{"compound": "InCoIrHf", "space_group": "F-43m, No. 216", "method": "GGA-PBEsol", "B0 [GPa]": 193}
{"compound": "V2Ba4Se5S3", "space_group": "P1, No. 1", "method": "PET-OMat-S (machine-learned potential)", "B0 [GPa]": 27}
{"compound": "SnNiPt5Pd", "space_group": "Pmmm, No. 47", "method": "SevenNet-0 (machine-learned potential)", "B0 [GPa]": 203}
{"compound": "HfTi2Ir2PdZnIn2", "space_group": "Amm2", "method": "PET-MAD-S 1.6 (machine-learned potential)", "B0 [GPa]": 137}